DFT results

With LDA on r2SCAN+rVV10 geometries, we obtain for a free-standing (001) film of 6 cation layers cut from monoclinic (P21/c) Hf0.5Zr0.5O2 (Hf and Zr in alternate planes, 2×1 cell, bare, doped with 1 N for O and 1 F for O per 53 Å² cell, dopants in the second cation layer at the face with the lower vacuum level before doping) (remark: the same calculation in r2SCAN+rVV10 missed its lab check) a dopant E_seg vs. mid-film position (favorable if negative) of 0.019 eV per N.